Formula  Symmetry  System  Theory  Remark  Result
monoclinic ZrO2  P21/c  Ga on Zr's site next to interstitial F, charge -2, on the O site with 3 Zr at 2.05 to 2.16 Å, atom: Ga with 5 O at 1.91 to 2.30 Å, part of the defect  PBEsol ΔSCF on r²SCAN geometries  such values missed their lab check, which had only other elements  Ga 2p core-level shift with respect to Ga_Zr in the -1 charge state 0.05 eV
Al2O3 on Al0.25Ga0.75N(0001)  -  Ga atom (bonded to 3 N at 1.94 to 1.97 Å and 1 S at 2.27 Å; bonded to the added S; 1.5 Å into the Al0.25Ga0.75N from the interface at the N face (000-1) of Al0.25Ga0.75N) at an N dangling bond (backed by three Ga) with S in place of the N (charge 0; 0.5 Å into the Al0.25Ga0.75N from the interface at the N face (000-1) of Al0.25Ga0.75N) in a stack  PBEsol ΔSCF on HSE06 geometries  atoms' shifts narrowly missed their lab check; one small model of the interface; the glass has partly ordered  Ga 2p binding energy shift with respect to the same atom without the defect 0.06 eV; initial-state Ga 2p binding energy shift relative to the same atom in the defect-free structure 0.23 eV; core-hole screening contribution to the Ga 2p shift with respect to the same atom in the absence of the defect -0.17 eV
amorphous InGaO_x (In/Ga = 2/1)  -  Ga atom (with a share of the trapped electrons; neighbours O at 1.96, 2.00, 2.02 and 2.02 Å; nearest metal In at 2.77 Å; 1.91 Å from the defect) at an O vacancy holding one H (charge -1; as H on metal; the missing O was bonded to 1 In and 2 Ga; nearest metals In at 1.7 Å, Ga at 1.9 Å, Ga at 2.4 Å, In at 3.2 Å and Ga at 3.4 Å)  HSE06 ΔSCF on r²SCAN geometries  not checked against measurements; a learned potential made the glass; it may ionize in a larger cell; metals trap two of the electrons, and in HSE06 such forms are almost never as stable as charge +1; without the cell's charged background, about 0.2 eV higher per unit of positive charge  gallium 2p core-level binding energy minus its mean value in the film without defects -0.86 eV
amorphous Ga-Zn oxide (Ga:Zn = 5:1)  -  Ga atom (with a share of the trapped electrons; neighbours O at 1.83, 1.88 and 1.93 Å; nearest metal Ga at 2.45 Å; 1.48 Å from the defect) at an O vacancy with one H 2.1 Å away (charge -1; as H on metal; the missing O was bonded to 3 Ga; the metals nearest to the vacant site are Ga at 1.5 Å, Ga at 1.6 Å, Ga at 2.1 Å, Ga at 3.2 Å and Zn at 3.3 Å)  HSE06 ΔSCF on r²SCAN geometries  not checked against measurements; a learned potential made the glass; metals trap two of the electrons; without the cell's charged background, about 0.2 eV higher per unit of positive charge  gallium 2p core-level binding energy minus its mean value in the film without defects -0.54 eV
a-SiO2/a-InGaZnO4 stack (model 2)  -  Ga atom (bonded to 3 O at 1.82 to 1.89 Å and 1 N at 1.91 Å; bonded to the added N; 4.1 Å into the amorphous InGaZnO4 from the interface) at an O vacancy with added N (charge -1; 2.2 Å into the amorphous InGaZnO4 from the interface) in a stack  r²SCAN ΔSCF on HSE06 geometries  atoms' shifts narrowly missed their lab check; one small model of the interface; includes a wider rearrangement of the stack  Ga 2p binding energy shift relative to the average inside the defect-free amorphous InGaZnO4 -0.52 eV
amorphous GaZnO_x (Ga/Zn = 1/1)  -  Ga atom (neighbours O at 1.80, 1.82, 1.85 and 1.98 Å; nearest metal Ga at 2.72 Å; 2.71 Å from the defect) at an O vacancy (charge +2; the missing O was bonded to 2 Ga and 1 Zn; nearest metals Ga at 2.7 Å, Ga at 3.2 Å, Ga at 3.3 Å, Zn at 3.4 Å and Ga at 3.5 Å)  r²SCAN ΔSCF  not checked against measurements; a learned potential made the glass; includes a lasting rearrangement of the glass; without the cell's charged background, about 0.2 eV higher per unit of positive charge  gallium 2p core-level binding energy minus its mean value in the film without defects 0.56 eV
hexagonal GaN  -  Rh in an interstitial position, charge -1, atom: Ga with 4 N at 1.93 to 2.01 Å and 1 Rh at 2.49 Å, 2.5 Å from the defect  r²SCAN ΔSCF  such values missed their lab check, which had only other elements  Ga 2p core-level shift relative to the perfect crystal -0.84 eV; Ga 2p initial-state CLS vs. defect-free bulk -0.70 eV; final-state contribution to the Ga 2p core-level shift relative to the perfect crystal -0.14 eV
In-Ga-Zn oxide (amorphous, 3:1:1 metal atomic ratio)  -  Ga atom (with a share of the trapped electrons; neighbours O at 1.87, 1.91 and 1.95 Å; nearest metal In at 2.63 Å; 1.64 Å from the defect) at an O vacancy with one H 4.0 Å away (charge -1; as H on metal; the missing O was bonded to 2 In and 2 Zn; the metals nearest to the vacant site are Ga at 1.6 Å, In at 1.6 Å, Zn at 2.1 Å, Ga at 3.2 Å and Zn at 3.4 Å)  r²SCAN ΔSCF  not checked against measurements; a learned potential made the glass; it may ionize in a larger cell; metals trap two of the electrons, and in HSE06 such forms are almost never as stable as charge +1; without the cell's charged background, about 0.2 eV higher per unit of positive charge  gallium 2p core-level binding energy minus its mean value in the film without defects -0.38 eV